First-principles data

## SF₄ on the bare iridium (111) surface, coverage 0.98 per nm², intact
r²SCAN+rVV10 results
remark: at best metastable, as a reacted form is lower in r2SCAN+rVV10
net Bader charge of the adsorbate: -0.17 e
work function shift upon adsorption: -0.08 eV

## low-density amorphous InGaZnO₄ (5.24 g/cm³), O atom (bonded to 3 In and 1 Zn; 3.16 Å from the defect) at an O vacancy holding two H (charge 0; as two H on metals; the missing O was bonded to 1 In, 1 Ga and 1 Zn; nearest metals Ga at 1.7 Å, Zn at 1.8 Å, In at 2.7 Å, Zn at 2.8 Å and In at 3.5 Å)
DFT-r2SCAN results
remark: such values missed their lab check; a learned potential made the glass
C_Q(¹⁷O): 3.12 MHz
EFG asymmetry parameter η: 0.67

## O at the Σ17 (530)[001] symmetric tilt boundary in bcc Mo, most stable interstitial site, one solute atom per 0.87 nm²
DFT-r2SCAN results
remark: this method missed its lab check
energy change on moving the solute from an interstitial site in bulk Mo to the segregation site: -2.30 eV

## an extra H atom in amorphous Ir45Ta55, mean over cells
DFT-r2SCAN results
remark: this method missed its lab check on diffusion barriers; a learned potential made the glass
zero-point correction to the solution energy at the most stable site (from H2 gas): 0.08 eV
zero-point correction to the activation energy of permeation (from H2 gas): 0.08 eV
zero-point correction to the activation energy of diffusion: 0.00 eV

## amorphous InGaO_x (In/Ga = 1/1), O atom (bonded to 1 In and 2 Ga; 3.96 Å from the defect) at an O vacancy holding one H (charge -1; as H on metal; the missing O was bonded to 4 In; nearest metals In at 2.1 Å, In at 2.3 Å, In at 2.3 Å, In at 2.6 Å and Ga at 3.1 Å)
HSE06 on r²SCAN geometries results
remark: such values missed their lab check; a learned potential made the glass; it may ionize in a larger cell; metals trap two of the electrons, and in HSE06 such forms are almost never as stable as charge +1
C_Q(¹⁷O): 6.35 MHz

## carborundum in P6₃mc, 4H polytype, in shear on (10-10) along [0001], other stresses relaxed
RPBE results
remark: the same calculation in r2SCAN missed its lab check; the crystal gives way abruptly
τ_ideal (true shear stress, first peak): 33.5 GPa

## SiH3CH3 adsorbed on Si-terminated MnP-type RhSi(011) (axes b < a < c)
r²SCAN+rVV10//rev-vdW-DF2 results
remark: the same calculation in rev-vdW-DF2 missed its lab check on binding energies
ΔG_ads (harmonic approximation, 200 °C, 10 Pa): 0.54 eV
ΔG_ads (harmonic approximation, 300 °C, 10 Pa): 0.77 eV
ΔG_ads (harmonic approximation, 400 °C, 10 Pa): 0.99 eV

## gas-phase dissociative ionization e⁻ + GaMe3(NMe3) → GaMe2(NMe3)⁺ + CH3 + 2 e⁻
B2GP-PLYP-D3(BJ)//ωB97X-D3(BJ) results
remark: not checked against measurements
thermochemical threshold at 0 K: 7.96 eV